Formula & Symmetry & System & Method & Result \\
\hline
WVCSi & Pmm2 & - & HSE06 hybrid DFT & calculated E$_{gap}$ 0.00 eV \\
TaNi$_{3}$Al$_{2}$ & P4/mmm & in the TaIr$_{3}$Al$_{2}$ lattice & r2SCAN meta-GGA & mean distance to the closest neighbouring atom 2.619 Å; first-shell ⟨d⟩ at the Ni site 2.781 Å \\